Calculated properties

Sr5CaO6 [#12], (010) facet, 16.1 Å thick film by PBEsol -> ionization potential 3.09 eV
YbRu2Si2 [#139] by HSEsol -> calculated band-gap energy 0.00 eV
L12 NbRh3, (111) facet, 6.7 Å thick film by SevenNet-l3i5 (machine-learned potential) -> surface energy per unit area 1.87 J m-2
FeRh2Pt [#119] by SevenNet-0 (machine-learned potential) -> formation enthalpy -0.10 eV atom⁻¹
ordered CdGeAs0.5P1.5 [#5] by PBEsol -> photon energy at which the absorption coefficient reaches 10 μm⁻¹ 1.582 eV, R(589 nm) 43.35 %, real refractive index (589 nm) 4.049, k at 589 nm 1.760, real refractive index (193 nm) 1.294, k at 193 nm 2.496
TiHg2Cd [P4/mmm], neutral Cd vacancy, 32-atom cell by PBEsol -> near-Fermi-level density of states (DOS, window half-width ≈ 0.4 eV) 0.862 states/eV per atom, electron spin polarization in an energy window around E_F -0.63 %, net μ_spin per cell 6.281 μB, maximum site-projected spin moment 0.739 μB
CuHgO2 [#12] by PBEsol+DMFT -> maximum long-time d-shell magnetic moment in the paramagnetic phase 0.811 μB, largest instantaneous d-shell moment m_inst 0.929 μB
ordered PbSe0.5Te0.5 [#141], (100) facet, 15.7 Å thick film by HSE06 -> ionization potential 4.70 eV
Ca6Mg2N [#225], V_Ca^0, 36-atom supercell by rMS-RPBEl -> near-Fermi-level density of states (DOS, window half-width ≈ 0.4 eV) 0.761 states/eV per atom
ordered La2Ru2Al0.5Ga0.5 [#5] by r²SCAN -> ρ 7.917 g/cm3, mean nearest-neighbour distance 2.592 Å, a-axis length 10.16 Å, length of lattice vector b 5.930 Å, cell parameter along the c axis 7.885 Å, angle β between the conventional lattice vectors a and c 111.1 °
ilmenite-type CuVO3 [#148] by AM05 -> calculated maximum gap around the Fermi energy 0.724 eV, calculated energy gap between occupied and unoccupied states 0.724 eV
GaBAl6N4As4 [#1] by MACE-MPA-0 (machine-learned potential) (remark: doubtful: it relaxed to a cell whose proportions differ from the given one's by over 8%) -> formation enthalpy -0.59 eV atom⁻¹
W2Co3Ni3 [R32], (10-10) surface, 3.9 Å film by r²SCAN+rVV10 -> net magnetic moment μ 0.55 μB per atom
Ge5Si [#4] by BLYP -> electron effective mass m* 0.12 m_0
SrLaGa2 [#2] by AM05 -> near-Fermi-level density of states (DOS, window half-width ≈ 0.4 eV) 0.867 states/eV per atom
PtAgF6 [#163], V_Pt^0, 48-atom cell, μ_i = μ_i(pure element) by PET-MAD-S 1.6 (machine-learned potential) -> defect formation enthalpy ΔH_f 7.99 eV